| formula | case | theory | remark | result |
|---|---|---|---|---|
| Ti(C5Me5)(OMe)3 adsorbed on α-cristobalite SiO2(101) with 4.9 single silanols per nm² | molecularly adsorbed at 0.61 per nm² | r2SCAN+rVV10 | - | shortest H···O hydrogen-bond distance (surface O-H donor) 1.71 Å; largest Δd(Ti-O) on adsorption 0.096 Å; largest Δd(Ti-C) on adsorption -0.079 Å; largest Δd(C-O) on adsorption 0.033 Å |
| PCl3 adsorbed on Si(100)-(2×1), with one OH and one H on each dimer, and every OH on the same side of the row | coverage 0.85 per nm², intact | r2SCAN+rVV10 | at best metastable, as a reacted form is lower in r2SCAN+rVV10 | shortest hydrogen bond donated by surface O-H groups, H···Cl distance 2.42 Å; largest Δd(P-Cl) on adsorption 0.027 Å |